DFT results

Pt3Rh2OsNi2Co (I4mm) / r2SCAN / crystal density 15.93 g/cm^3 / formation energy with respect to competing phases 23 meV per atom / cohesive energy per atom 5.64 eV/atom / D(E_F) 0.94 per eV per atom
Rh2ZrMg (Fm-3m) / PBEsol / heat of formation -0.77 eV/atom
BaBe2WN4 (P31c) / r2SCAN / bulk modulus B 129 GPa
Ga4Sc2O9 (C2/m) / r2SCAN / heat of formation -2.67 eV/atom